A surface step running in the [010] direction on the (100) facet with aluminum termination of NiAl in Pm-3m (unreconstructed single-layer step, vicinal (201) surface, terrace width 5.7 Å, second most stable edge termination in PBEsol at mid-range chemical potentials, lowest-coordinated atom Al (CN 6), 0.5 excess Al atoms per period relative to bulk and terraces) was studied in RPBE on rescaled PBEsol geometries (remark: such dipoles came out smaller than the few measured ones), where its step dipole moment per period (positive if it lowers the work function) equals -0.213 D.